We ran PBEsol on Al$_{2}$As$_{2}$In$_{3}$Sb$_{3}$ [R3m] and found that its formation energy from the elements is -0.11 eV/atom.

We ran PBEsol on CoHfIn$_{5}$ [P4/mmm] and found that its formation energy from the elements is -0.08 eV/atom.

We ran HSE06 on Ti4Co3IrBi4 [P-43m] and found that its formation energy from the elements is -0.33 eV/atom.

When F$_{6}$PtZn [R$\bar{3}$] is calculated with r2SCAN, the formation energy from the elements is -1.96 eV/atom.

When SrBF5 [Pmn21] is calculated with rSCAN (remark: doubtful: it includes the strain energy of another functional's geometry), the formation energy from the elements is -3.63 eV/atom.

When AuCu$_{2}$Sn$_{4}$ [R$\bar{3}$m] is calculated with BEEF-vdW (remark: doubtful: it includes the strain energy of another functional's geometry), the formation energy from the elements is 0.00 eV/atom.

We ran PBEsol+D3 on As$_{4}$BeSn$_{2}$Zn [I$\bar{4}$2m] and found that its formation energy from the elements is -0.16 eV/atom.

We ran SCAN+rVV10 on Au$_{3}$BiSe$_{4}$ [I$\bar{4}$2m] (remark: doubtful: it includes the strain energy of another functional's geometry) and found that its formation energy from the elements is 0.06 eV/atom.

When Sc4S [Cmce] is calculated with PBEsol, the formation energy from the elements is -0.71 eV/atom.

We ran PET-OMAD-S (machine-learned potential) on Cd$_{3}$InPd$_{18}$Ta$_{2}$ [I4mm] and found that its formation energy from the elements is -0.44 eV/atom.

We ran PBEsol on Ag$_{2}$CoNi [P$\bar{6}$m2] and found that its formation energy from the elements is 0.38 eV/atom.

When InPd$_{4}$SbSn$_{2}$ [Pmm2] is calculated with r2SCAN, the formation energy from the elements is -0.41 eV/atom.

We ran PBEsol on AgBiFLa [P4/nmm] and found that its formation energy from the elements is -1.67 eV/atom.

When Ge$_{2}$NSc$_{4}$ [I4/mmm] is calculated with HSE06 (remark: doubtful: it includes the strain energy of another functional's geometry), the formation energy from the elements is -1.20 eV/atom.

We ran vdW-DF-cx on PtRhScSn [I$\bar{4}$m2] (remark: doubtful: it includes the strain energy of another functional's geometry) and found that its formation energy from the elements is -0.92 eV/atom.

When B$_{2}$Ce$_{2}$PtRh$_{5}$ [I4/mmm] is calculated with MACE-MPA-0 (machine-learned potential), the formation energy from the elements is -0.77 eV/atom.

When S$_{2}$Sb$_{4}$SeTe$_{3}$ [Imm2] is calculated with BEEF-vdW, the formation energy from the elements is 0.03 eV/atom.

We ran r2SCAN on As$_{2}$La$_{8}$S$_{3}$Sb$_{2}$Se [C2/m] and found that its formation energy from the elements is -2.04 eV/atom.

When Hf8Si [I4/mmm] is calculated with r2SCAN, the formation energy from the elements is -0.09 eV/atom.

We ran PBEsol on HfO$_{6}$Sn$_{2}$ [P$\bar{3}$1m] and found that its formation energy from the elements is -2.31 eV/atom.

We ran HSE06 on BaKSb [F$\bar{4}$3m] and found that its formation energy from the elements is -0.91 eV/atom.

When BGa$_{4}$In$_{3}$Sb$_{8}$ [P3m1] is calculated with PET-OMAD-S (machine-learned potential), the formation energy from the elements is 0.06 eV/atom.

We ran r2SCAN+rVV10 on MnFeCoNi5 [Amm2] and found that its formation energy from the elements is -0.15 eV/atom.

When FeSb$_{2}$Y$_{6}$ [P$\bar{6}$2m] is calculated with PBEsol, the formation energy from the elements is -0.60 eV/atom.